Computed values

compound & case & method & remark & result \\
\hline
a free-standing (110) film of 8 cation layers cut from polar orthorhombic (Pca21) ZrO2 & polar axis c, at -3% biaxial strain, bare & r²SCAN+rVV10 & not checked against measurements; it may have no barrier to the lower form; only metastable & bond length averaged over cation layer 1 counting inward from the surface with the higher vacuum level E$_{vac}$ 2.115 Å; bond length averaged over cation layer 2 counting inward from the surface with the higher vacuum level E$_{vac}$ 2.113 Å; bond length averaged over cation layer 3 counting inward from the surface with the higher vacuum level E$_{vac}$ 2.149 Å; bond length averaged over cation layer 4 counting inward from the surface with the higher vacuum level E$_{vac}$ 2.108 Å; bond length averaged over cation layer 5 counting inward from the surface with the higher vacuum level E$_{vac}$ 2.119 Å; bond length averaged over cation layer 6 counting inward from the surface with the higher vacuum level E$_{vac}$ 2.121 Å \\
antipolar Pbca HfO$_{2}$ (010) slab in vacuum (6 cation layers) & ε$_{∥}$ = +1.5% (biaxial), both faces clean, (hkl) in the 10.0 × 5.2 × 5.0 Å setting & r²SCAN+rVV10 & not checked against measurements & mean nearest-neighbor cation–anion distance in cation layer 1 from the surface (two-face average) 2.039 Å; mean nearest-neighbor cation–anion distance in cation layer 2 from the surface (two-face average) 2.123 Å; mean nearest-neighbor cation–anion distance in cation layer 3 from the surface (two-face average) 2.138 Å \\
a free-standing (101) film of 5 cation layers cut from tetragonal (P42/nmc) Hf0.5Zr0.5O2 & indexed on a 3.6 × 3.6 × 5.2 Å cell, Hf and Zr in alternate planes, with 1 NH3 taken up on each face per 45 Å² cell & r²SCAN+rVV10 & not checked against measurements; it may have no barrier to the lower form; sensitive to the arrangement of H; only metastable & bond length averaged over cation layer 1 counting inward from the surface with the higher vacuum level E$_{vac}$ 2.129 Å; bond length averaged over cation layer 2 counting inward from the surface with the higher vacuum level E$_{vac}$ 2.139 Å; bond length averaged over cation layer 3 counting inward from the surface with the higher vacuum level E$_{vac}$ 2.150 Å; bond length averaged over cation layer 4 counting inward from the surface with the higher vacuum level E$_{vac}$ 2.148 Å; bond length averaged over cation layer 5 counting inward from the surface with the higher vacuum level E$_{vac}$ 2.140 Å \\
free-standing α-Al$_{2}$O$_{3}$(10$\bar{1}$0) slab (corundum, R$\bar{3}$c) with 12 cation layers & orientation given for a 4.8 × 4.8 × 13.0 Å bulk cell, each surface carrying 3 adsorbed HCl per 62 Å² & r²SCAN+rVV10 & not checked against measurements & mean nearest-neighbor cation–anion distance in cation layer 1 from the surface (two-face average) 1.906 Å; mean nearest-neighbor cation–anion distance in cation layer 2 from the surface (two-face average) 1.892 Å; mean nearest-neighbor cation–anion distance in cation layer 3 from the surface (two-face average) 1.895 Å; mean nearest-neighbor cation–anion distance in cation layer 4 from the surface (two-face average) 1.898 Å; mean nearest-neighbor cation–anion distance in cation layer 5 from the surface (two-face average) 1.900 Å; mean nearest-neighbor cation–anion distance in cation layer 6 from the surface (two-face average) 1.898 Å \\